DFT results

InGaZnO4 in the amorphous phase, O atom (bonded to 2 In, 1 Ga and 1 Zn; 3.23 Å from the defect) at an O vacancy holding two H (charge +2; as one H on metal and a hydroxyl; the missing O was bonded to 1 In and 2 Ga; nearest metals Ga at 1.9 Å, Ga at 2.1 Å, In at 2.3 Å, Zn at 2.9 Å and Zn at 3.1 Å); r2SCAN (remark: not checked against measurements; a learned potential made the glass; includes a lasting rearrangement of the glass; without the cell's charged background, about 0.2 eV higher per unit of positive charge; with the core hole its sign may differ); initial-state O 1s binding-energy shift (relative to its element's mean in the defect-free film) -0.41 eV; initial-state O 1s binding-energy shift (relative to the same atom without the defect) -0.12 eV